DFT-PBE gives the (110) surface of B2 CoAl in Pm-3m (6.0 Å film) a density of states N(E) averaged over approximately EF ± 0.2 eV of 0.882 states/eV per atom.